V6CN5 (space group Amm2) | r2SCAN | formation energy per atom: -1.03 eV atom⁻¹
Cu2Ga2STe3 (space group C2) | PBEsol | K0: 62 GPa